Computed values

According to PBE+U, Bi2NiO6V (R3) has a formation energy per atom of -1.81 eV atom⁻¹.
At the SevenNet-0+D3(BJ) (machine-learned potential) level, AlGa3In2Sb6 (P3m1) shows a formation energy per atom of -0.06 eV atom⁻¹.
At the PET-OMAD-S (machine-learned potential) level, GeN4SiZr (I212121) shows a formation energy per atom of -0.93 eV atom⁻¹.
According to SevenNet-l3i5 (machine-learned potential), Hg3MgTe5Zn (Cm) has a formation energy per atom of -0.37 eV atom⁻¹.